The reaction O-H* + MoCl5 → O-MoCl4* + HCl at a full inhibitor layer of tris(dimethylamino)(methyl)silane (bound by SiMe(NMe2)3 + H* → SiC5H15N2* + C2H7N; 1.4 per nm²), less one molecule per cell, on amorphous SiO2 with 4.1 OH per nm² (1.45 nm² cell, gas at 10 Pa) was studied in transition-state theory on HSE06-D3(BJ)//r²SCAN+rVV10 (remark: not checked against measurements; one patch of a glass that a learned potential made; the slab has a lower form; with estimated vibrations), where its log10 of the net rate per site in s⁻¹, ignoring competing reactions (250 °C) equals 3.7, its log10 of the net rate per site in s⁻¹, ignoring competing reactions (400 °C) equals 2.7 and its log10 of the net rate per site in s⁻¹, ignoring competing reactions (550 °C) equals 2.0.

Within LC-ωPBE-D3(BJ)/SMD//B3LYP-D4 with no outer waters, the aqueous conversion of [Ca(C2O4)(H2O)6] (dodecahedral, singlet, ligand bound by 2 carboxyl O) to [Ca(C2O4)(H2O)4] (octahedral, singlet, ligand bound by 2 carboxyl O) (balanced by liquid water; ligand, in any protonation state: oxalate) (remark: not checked against measurements) is found to have a standard Gibbs energy change at 25 °C of -9.7 kJ/mol.

Ir(EtCp)(cod) adsorbed on Ir(111) precovered with 7.4 O per nm² (1.61 nm² cell, cod: 1,5-cyclooctadiene) was studied in RPBE//rev-vdW-DF2 (remark: the same calculation in rev-vdW-DF2 missed its lab check on clean surfaces; includes a transfer of charge that depends on the cell, and is probably overstated), where its adsorption energy (negative if bound) equals 0.29 eV.

The C<sub>i</sub>-H<sub>i</sub> associate in diamond (carbon) (charge -1, Cs symmetry, local vibrational mode: the 7th highest of 7 found about its light atoms, mostly of atoms other than the defect's H and C) was studied in DFT-r2SCAN, where its harmonic wavenumber equals 1395 cm-1.

dissociative electron attachment to gas-phase GeHI<sub>2</sub> yielding GeHI⁻ + I was studied in ωB97M-V//ωB97X-D3(BJ) (remark: not checked against measurements), where its thermochemical threshold energy at 0 K equals -0.22 eV.

An In atom (neighbours O at 2.05, 2.06, 2.19, 2.24 and 2.30 Å; nearest metal Zn at 3.06 Å; 4.37 Å from the defect) at an O vacancy (charge +1; the missing O was bonded to 1 Ga and 2 Zn; nearest metals Ga at 1.8 Å, Zn at 2.0 Å, Zn at 2.3 Å, Zn at 3.1 Å and Zn at 3.1 Å) in amorphous mixed oxide of indium, gallium and zinc in the atomic proportions 1:1:4 was studied in LAK on r²SCAN geometries (remark: a learned potential made the glass; this form is never the stable one in HSE06), where its net s spin on the atom (in its PAW sphere) equals 0.002 electrons, its net p spin on the atom (in its PAW sphere) equals 0.002 electrons and its net d spin on the atom (in its PAW sphere) equals 0.000 electrons.

Within CCSD(T)//PBE0-D3(BJ), the gas-phase reaction Ga(NMe2)3 + HF → GaF(NMe2)2 + HNMe2 (remark: not checked against measurements; the reactants first form a complex; the barrier from the reactants' complex may be much higher) is found to have an activation enthalpy at 298 K (one step, from separated reactants) of -39.1 kJ/mol.

Within PBE0-D3(BJ), the gas-phase reaction Al(C2H5)F2 → Al(CH2)F2 + CH3 (remark: not checked against measurements) is found to have a reaction enthalpy at 298 K of 343.5 kJ/mol and a reaction entropy at 298 K and 1 bar of 157 J/(mol K).

the H + K system (two neutral atoms in free space) (lowest-lying state found, classical elastic scattering, repulsive part of the interaction, vs. relative kinetic energy) was studied in scalar-relativistic LDA (remark: not checked against measurements), where its momentum-transfer cross section (at 100 eV) equals 0.826 Å², its momentum-transfer cross section (at 300 eV) equals 0.342 Å², its momentum-transfer cross section (at 1000 eV) equals 0.0965 Å² and its momentum-transfer cross section (at 3000 eV) equals 0.0251 Å².

Within TASK, an O vacancy near the interface of amorphous SiO2 on amorphous InGaZnO4 (model 2) (0.5 Å into the amorphous InGaZnO4 from interface 1, at a site bonded to 1 In + 1 Si + 1 Zn) (remark: one site in one model; shallow levels aren't counted; includes a wider rearrangement of the stack; a lower structure may be missing) is found to have a stable charge with the Fermi level at the VBM of amorphous InGaZnO4 of 2 e and a stable charge with the Fermi level at the CBM of amorphous InGaZnO4 of 0.00 e.

Within transition-state theory on HSE06-D3(BJ)//r²SCAN+rVV10, the reaction GaH(g) + H* → GaH2* (insertion in a surface bond) at a surface N atom on H-covered GaN(000-1) (H on three top atoms in four, 1.05 nm² cell) (remark: not checked against measurements) is found to have a log10 of the rate of crossing the barrier in s⁻¹ (from the gas at 1 Torr, per free site, 700 °C) of 4.5, a log10 of the rate of crossing the barrier in s⁻¹ (from the gas at 1 Torr, per free site, 900 °C) of 4.3, a log10 of the rate of crossing the barrier in s⁻¹ (from the gas at 1 Torr, per free site, 1100 °C) of 4.2, a log10 of the rate constant of crossing the barrier in s⁻¹ (from the adsorbed state, 700 °C) of 6.3, a log10 of the rate constant of crossing the barrier in s⁻¹ (from the adsorbed state, 900 °C) of 7.5 and a log10 of the rate constant of crossing the barrier in s⁻¹ (from the adsorbed state, 1100 °C) of 8.4.

Within DFT-PBEsol, wurtzite GaN with 8.33% Mg and 8.33% Si on the cation sublattice ((0001) film, biaxial strain ε = 0%, one quasi-random cation arrangement in a Ga<sub>40</sub>Mg<sub>4</sub>Si<sub>4</sub>N<sub>48</sub> cell) (remark: not checked against measurements) is found to have a static permittivity perpendicular to c (at fixed strain) of 10.17 and a static permittivity along c (at fixed strain) of 11.27.

gaseous Li(Me-amd) (name: (N,N'-dimethylacetamidinato)lithium) was studied in CCSD(T)//ωB97X-D3(BJ) (remark: not checked against measurements), where its vertical ionization energy equals 6.83 eV and its adiabatic ionization energy equals 6.58 eV.

Within optB88-vdW//rev-vdW-DF2, MoOCl<sub>4</sub>* → MoOCl<sub>3</sub>* + Cl* on Mo(110) precovered with 5.3 O/nm² (surface cell area 1.12 nm²) (remark: this method puts whole depositions too far uphill; the layer rearranges into a higher form than its reference, and a lower one may exist; an adsorbed state may be short-lived; it may split as it lands) is found to have a reaction energy (each species adsorbed separately) of -0.88 eV.

A Ga atom (bonded to 4 O at 1.83 to 1.92 Å) in low-density amorphous InGaZnO<sub>4</sub> (5.53 g/cm³) (quenched, defect-free, sample ID 6) was studied in DFT-r2SCAN (remark: such values missed their lab check; a learned potential made the glass), where its quadrupole coupling C_Q of ⁷¹Ga equals 21.9 MHz and its field-gradient asymmetry η equals 0.33.

Within r²SCAN on HSE06 geometries, the Pt<sub>Si</sub> defect in β-silicon nitride (P6<sub>3</sub>/m) (charge -1, spin 1/2, about C1 symmetry, nucleus: Pt with 4 N at 1.97 to 2.12 Å, part of the defect and with the most spin) is found to have a net spin on the atom (in its Voronoi cell) of 0.527 electrons.

the splitting of SiF<sub>3</sub>-OSiH<sub>3</sub> (model cluster for SiO<sub>2</sub>) at its Si–O bond by the OH⁻ anion together with the N(CH<sub>3</sub>)<sub>4</sub>⁺ cation in aqueous medium (associative mechanism, 3 additional explicit waters, preformed etchant complex at 1 mol/L) was studied in ωB97M-V/SMD//B3LYP-D4 (remark: this method missed its lab check; no saddle was found, so a constrained structure stands in for it; in ωB97M-V/SMD it lies below a neighboring minimum, so is no barrier from that side), where its Gibbs energy of the first transition state relative to the separated reactants (Si-O forms and H transfer, 25 °C) equals 26.9 kJ/mol.

Within DFT-HSE06, Ta substituting for Mo adjacent to V_S in free-standing monolayer 2H-MoS<sub>2</sub> (remark: such sites, shapes and spins missed their lab check) is found to have a distance from the Ta atom to its nearest neighbour, S (charge -1) of 2.41 Å and a Bader charge of the Ta atom (charge -1) of 1.73 e.

Within DFT-PBEsol, an anatase TiO<sub>2</sub> supercell of 8 formula units with 2 Ti replaced by Ga and 1 O vacancy (stress-free C2/m cell, most stable atomic arrangement found, axes from the ideal anatase unit cell (a ≤ b)) (remark: not checked against measurements; the anatase cell is probably only metastable) is found to have a lattice constant a of 3.629 Å, a lattice constant b of 3.863 Å, a lattice constant c of 10.027 Å, a volume per formula unit of 35.07 Å³ and a largest deviation of a cell angle from 90° of 3.8 degrees.

La<sub>3</sub>Pd<sub>4</sub> (R-3) was studied in DFT-r2SCAN, where its lattice constant a (hexagonal axes) equals 14.013 Å and its lattice constant c (hexagonal axes) equals 5.807 Å.

Within optB88-vdW//rev-vdW-DF2, CH3 adsorbed on N-terminated ε-TaN(10-11) (remark: the same calculation in rev-vdW-DF2 missed its lab check) is found to have an adsorption energy (negative if bound) of -2.77 eV and a formation energy (against CH4(g) and H2(g)) of -0.36 eV.

The Zr<sub>In</sub>-O<sub>i</sub> associate in bixbyite indium(III) oxide (Ia-3) (charge +1, C1 symmetry, local vibrational mode: the 2nd highest of 2, an asymmetric Zr-O-In stretch) was studied in DFT-r2SCAN (remark: its lab check passed, but had no case like this; may lie within the host's longitudinal optical band), where its harmonic wavenumber equals 658 cm-1 and its harmonic wavenumber (¹⁸O in place of ¹⁶O at the defect's O) equals 643 cm-1.

the gas-phase ion-pair dissociation e⁻ + TiClBr<sub>2</sub> → TiBr<sub>2</sub>⁺ + Cl⁻ + e⁻ was studied in PBE0-D3(BJ)//ωB97X-D3(BJ) (remark: not checked against measurements), where its thermochemical threshold energy at 0 K equals 8.86 eV.

Within PW6B95-D3(BJ)//ωB97X-D3(BJ), the gas-phase reaction HfCpCl3 + Si(OH)(OSiH3)3 → Hf(OSi(OSiH3)3)CpCl2 + HCl (second reactant: a molecular model of a lone silanol; surface modeled: silica) (remark: not checked against measurements) is found to have a reaction enthalpy at 298 K of -12.5 kJ/mol.

Within scalar-relativistic r²SCAN, the Sn + Os system (two neutral atoms in free space) (lowest state identified, negative values mean the osmium end is negative) is found to have a dipole moment (0.9 Å apart) of 0.02 D, a dipole moment (1 Å apart) of 0.63 D, a dipole moment (1.1 Å apart) of 0.68 D, a dipole moment (1.2 Å apart) of 0.51 D, a dipole moment (1.3 Å apart) of 0.25 D and a dipole moment (1.4 Å apart) of -0.17 D.

Within HISS + transition-state theory with a kT/h prefactor, missing O atom near the interface of amorphous Al<sub>2</sub>O<sub>3</sub> with amorphous SiO<sub>2</sub> (5.2 Å into the amorphous Al2O3 from interface 1, total charge +1, reaction: H in the O vacancy → the vacancy + H on a nearby anion) (remark: one path at one site in one model; the products have a lower arrangement; not checked against measurements) is found to have a log10 of the zero-point-corrected reverse rate per second (at 125 °C) of 8.5 and a log10 of the zero-point-corrected reverse rate per second (at 400 °C) of 10.5.

Within LAK on r²SCAN geometries, an O atom (bonded to 3 In and 1 Zn; 3.71 Å from the defect) at interstitial H (charge +1; as a hydroxyl; nearest metals In at 2.6 Å, Zn at 2.6 Å, In at 2.7 Å, In at 3.1 Å and In at 3.2 Å) in amorphous In-Zn oxide (In:Zn = 2:1) (remark: such values missed their lab check; a learned potential made the glass; includes a lasting rearrangement of the glass) is found to have a quadrupole coupling C_Q of ¹⁷O of -3.15 MHz.

polar orthorhombic (Pca21) HfO<sub>2</sub> with Si on 6.25% of the cation sites (film orientation (111), biaxial strain -1%, alloy model: one Hf<sub>30</sub>Si<sub>2</sub>O<sub>64</sub> SQS, domain state: single, tensor axes: 1 = long axis, 3 = P direction from the fluorite reference) was studied in DFT-PBEsol (remark: not checked against measurements), where its piezoelectric constant e33 equals -1.60 C/m², its piezoelectric constant e31 equals -1.90 C/m², its piezoelectric constant e32 equals -1.29 C/m², its piezoelectric constant e15 equals -0.33 C/m² and its piezoelectric constant e24 equals 0.94 C/m².

The reaction BuPO3H2 → PC4H10O3* + H* (BuPO3H2 = butylphosphonic acid) on NH<sub>2</sub>/NH<sub>3</sub>-terminated AlN(0001), with NH<sub>2</sub> on 3/4 and NH<sub>3</sub> on 1/4 of the topmost Al atoms (1.00 nm² supercell) was studied in rev-vdW-DF2//r²SCAN+rVV10 (remark: not checked against measurements; the polar slab has an unscreened field), where its reaction energy (from the separated reactants to the adsorbed products) equals -1.43 eV.

Within r²SCAN+rVV10, Pt_3 on TiN(111):NH, with NH in all sites of the next N layer (unreacted on the surface) (remark: this method missed its lab check; rests on an intact structure that is metastable against reacting with the surface; an idealized termination) is found to have an energy of the heaped or upright form less the flat-lying form of -0.93 eV.

Within DFT-HSE06, Sb on Si's site next to interstitial Cl in diamond cubic Si (Fd-3m) (net spin 1 μB at charge +1 and 0 μB at charge 0, in a metastable form at charge 0) (remark: one charge is never the lowest (negative U); the pair isn't bound at some charges; one vibration describes it poorly; such values missed their lab check) is found to have a Huang Rhys factor (charge +1, from the geometry of charge 0) of 19, an effective phonon energy (charge +1, along the +1/0 configuration coordinate) of 14 meV, a Huang Rhys factor (charge 0, from the geometry of charge +1) of 18, an effective phonon energy (charge 0, along the +1/0 configuration coordinate) of 15 meV, an emission width at 0 K (electron capture at charge +1) of 0.04 eV and an emission width at 0 K (hole capture at charge 0) of 0.07 eV.

Within ωB97M-V//ωB97X-D3(BJ), the dissociation of gas-phase ReOF⁺ into ReO⁺ and F (remark: not checked against measurements; a ground state's spin is unsure) is found to have a dissociation energy at 0 K of 5.23 eV.